Task: estimate the PBEsol (partly with r²SCAN force constants) + T-matrix and Boltzmann transport result for substitutional Mo on the Ga site (Mo$_{Ga}$) in zinc-blende AsGa (F$\bar{4}$3m) (charge +1, 2 unpaired electrons, no free-carrier scattering, 1e20 defects/cm³) (remark: the same calculation in r2SCAN missed its lab check on dopants that give free carriers; leaves out scattering by the defect's spin or reorientation; from a small supercell, whose images affect the defect strongly).
Answer: average defect scattering rate of 0.5 THz phonons from mass contrast alone 0.0020 ns⁻¹, average defect scattering rate of 1 THz phonons from mass contrast alone 0.045 ns⁻¹, average defect scattering rate of 1.5 THz phonons from mass contrast alone 0.56 ns⁻¹, average defect scattering rate of 2 THz phonons from mass contrast alone 4.7 ns⁻¹, average defect scattering rate of 3 THz phonons from mass contrast alone 4.1 ns⁻¹ and average defect scattering rate of 4 THz phonons from mass contrast alone 1.0 ns⁻¹

Task: estimate the PBEsol (partly with r²SCAN force constants) + T-matrix and Boltzmann transport result for substitutional P on the N site (P$_{N}$) in β-N$_{4}$Si$_{3}$ (6h N site, neutral, P relaxed off the site, 1e20 defects/cm³) (remark: the same calculation in r2SCAN missed its lab check; this method makes the pure crystal's conductivity far too high).
Answer: average defect scattering rate of 2 THz phonons from mass contrast alone 0.064 ns⁻¹, average defect scattering rate of 3 THz phonons from mass contrast alone 0.53 ns⁻¹, average defect scattering rate of 4 THz phonons from mass contrast alone 1.4 ns⁻¹, average defect scattering rate of 6 THz phonons from mass contrast alone 30 ns⁻¹, average defect scattering rate of 8 THz phonons from mass contrast alone 33 ns⁻¹ and average defect scattering rate of 12 THz phonons from mass contrast alone 23 ns⁻¹

Task: estimate the r²SCAN + T-matrix and Boltzmann transport result for substitutional Ge on the C site (Ge$_{C}$) in 4H-CSi (4H polytype, hexagonal (h) C site, charge +1, 1 unpaired electron, no free-carrier scattering, 1e20 defects/cm³) (remark: this method missed its lab check on dopants that give free carriers; leaves out scattering by the defect's spin or reorientation; rough, as its electronic state depends on the k-points).
Answer: average defect scattering rate of 2 THz phonons from mass contrast alone 0.38 ns⁻¹, average defect scattering rate of 3 THz phonons from mass contrast alone 2.4 ns⁻¹, average defect scattering rate of 4 THz phonons from mass contrast alone 11 ns⁻¹, average defect scattering rate of 6 THz phonons from mass contrast alone 180 ns⁻¹, average defect scattering rate of 8 THz phonons from mass contrast alone 120 ns⁻¹ and average defect scattering rate of 12 THz phonons from mass contrast alone 62 ns⁻¹

Q: What does r²SCAN + T-matrix and Boltzmann transport give for substitutional P on the O site (P$_{O}$) in wurtzite OZn (charge -1, no free-carrier scattering, 1e20 defects/cm³) (remark: this method missed its lab check on dopants that give free carriers; the change in the bonds probably reaches beyond the atoms calculated; the longest shear waves are probably too slow)?
A: The average defect scattering rate of 0.5 THz phonons from mass contrast alone is 0.00063 ns⁻¹ and the average defect scattering rate of 1 THz phonons from mass contrast alone is 0.0092 ns⁻¹.